At the HSE06 level, C on Al's site next to a vacancy of Al in α-Al2O3 (space group R-3c) (charge +1, spin 3/2, about C1 symmetry, nucleus: O with 4 Al at 1.85 to 2.07 Å, 2.44 Å from the atom with the most spin) (remark: a state with opposed spins is lower; the ground state is unsure) shows a ¹⁷O A-tensor eigenvalue of smallest magnitude of 0.60 MHz, a ¹⁷O principal hyperfine coupling constant (middle by magnitude) of 0.83 MHz, a largest-magnitude principal value of the ¹⁷O hyperfine tensor of -23.3 MHz and a core correction A_1c to the ¹⁷O Fermi-contact hyperfine coupling of 6.72 MHz. At the HSE06 level, a Si vacancy defect adjacent to an O vacancy defect in α-quartz O2Si (charge -1, spin 1/2, about C1 symmetry, nucleus: O with 1 Si at 1.59 Å, with the most spin) shows a ¹⁷O A-tensor eigenvalue of smallest magnitude of 11.2 MHz, a ¹⁷O principal hyperfine coupling constant (middle by magnitude) of 13.4 MHz, a largest-magnitude principal value of the ¹⁷O hyperfine tensor of -215 MHz and a core correction A_1c to the ¹⁷O Fermi-contact hyperfine coupling of 63.8 MHz. According to HSE06, a Hf vacancy defect in monoclinic HfO2 (space group #14) (charge -3, spin 1/2, about C1 symmetry, nucleus: O with 2 Hf at 2.05 to 2.09 Å and 1 O at 2.20 Å, with the most spin) (remark: this charge is never the stable one) has a ¹⁷O A-tensor eigenvalue of smallest magnitude of 73.3 MHz, a ¹⁷O principal hyperfine coupling constant (middle by magnitude) of 76.1 MHz, a largest-magnitude principal value of the ¹⁷O hyperfine tensor of -288 MHz and a core correction A_1c to the ¹⁷O Fermi-contact hyperfine coupling of 104 MHz.